Task: estimate the rVV10 result for the neutral Se_S defect (site 2 of 7) in TaW₃S₇Se [#6] (24-atom supercell, referenced to the pure elements).
Answer: defect formation energy 0.6 eV

Task: estimate the PET-MAD-S 1.6 (machine-learned potential) result for the neutral Pt_Al defect (4-fold site) in CaPtPdAl₂ [#129] (30-atom supercell, referenced to the pure elements).
Answer: defect formation energy 0.9 eV

Q: What does PET-OMat-S+D3(BJ) (machine-learned potential) give for the neutral S_Sn defect (site 3 of 3) in HfSn₃S₆Se₂ [#156] (36-atom supercell, referenced to the pure elements)?
A: The defect formation energy is 2.9 eV.

Task: estimate the r2SCAN+D3(BJ)-ATM result for the neutral Asᵢ defect in MgRuAs [#62] (24-atom supercell, referenced to the pure elements).
Answer: defect formation energy 3.0 eV

Task: estimate the r2SCAN+SOC result for the neutral V_La defect in LaPt₃Sn [#99] (30-atom supercell, referenced to the pure elements) (remark: doubtful: it includes the strain energy of another functional's geometry).
Answer: defect formation energy 4.8 eV

Task: estimate the PET-OMAD-S (machine-learned potential) result for the neutral V_Y defect in CaYAgAl [#216] (32-atom supercell, referenced to the pure elements).
Answer: defect formation energy 2.4 eV

Task: estimate the HSE06 result for a neutral Al vacancy in LaZnAl [C2/m] (24-atom cell, from the pure elements) (remark: doubtful: it includes the strain energy of another functional's geometry).
Answer: defect formation energy 2.0 eV

Task: estimate the PET-OMAD-S (machine-learned potential) result for the neutral Auᵢ defect in trigonal barium disilicide [#164] (Ba-rich limit, 27-atom supercell).
Answer: defect formation energy 1.4 eV

Task: estimate the PBEsol result for the neutral Li_Re defect in Li₂ReO₃ [#167] (48-atom supercell, referenced to the pure elements) (remark: doubtful).
Answer: defect formation energy -4.4 eV

Task: estimate the PET-OMAD-S (machine-learned potential) result for the neutral V_Mg defect (site 4 of 5) in Mg₁₂RhIn₃ [#123] (32-atom supercell, referenced to the pure elements).
Answer: defect formation energy 0.9 eV

Q: What does OFR2 give for the neutral V_Ti defect (site 2 of 3) in Ti₃MoNi₄Si₄ [#6] (24-atom supercell, referenced to the pure elements) (remark: doubtful: it includes the strain energy of another functional's geometry)?
A: The defect formation energy is 3.1 eV.

Q: What does PBEsol give for the neutral V_W defect (site 2 of 2) in ordered Ta₀.₅Nb₀.₅WCo₆ [#25] (32-atom supercell, referenced to the pure elements)?
A: The defect formation energy is 4.4 eV.